Simulation summary

Compound, System, Method, Remark, Activation energy of the vacancy hop relative to Ni's own (barrier difference less binding) [eV]
amorphous Ni50Ta50 with one Ni atom replaced by Be, site average, PBEsol on r2SCAN geometries, the same calculation in r2SCAN missed its lab check; a learned potential made the glass; only 2 sites gave a value; sites were chosen for an easy hop of the host's atom, 0.28